DFT results

optB88-vdW//rev-vdW-DF2 predicts that CH3C(CH)NH2(ads) on Pt(111) (remark: the same calculation in rev-vdW-DF2 missed its lab check) has a ΔE_f (vs. CH4(g), NH3(g), H2(g)) of 1.89 eV.